| compound | system | method | remark | energy penalty for interstitial occupancy by B relative to its most stable state there [eV] |
|---|---|---|---|---|
| interphase-boundary diffusion of B along the coincidence-matched Rh(111)/Ti(0001) interface | coincidence lattice with 16:13 surface cells, θ = 13.9°, ε(Ti) = 1.6%, 1.6% | RPBE | the same calculation in r2SCAN missed its lab check; an idealized interface | 0.00 |
| interphase-boundary diffusion of B along coincidence-matched Rh(111)/O-terminated α-quartz SiO2(0001) | 13:4 lattice match, 13.9° rotation, strains of -1.5% and -1.5% in SiO2 | RPBE | the same calculation in r2SCAN missed its lab check; an idealized interface; metastable, as the host can rebuild around the defect; some host atoms leave their sites in the lowest form | 1.02 |
| B diffusion along the Σ = 5 symmetrical [001] tilt boundary on the (210) plane in body-centred cubic Mo | - | RPBE | the same calculation in r2SCAN missed its lab check; may depend on the cell's width | 0.05 |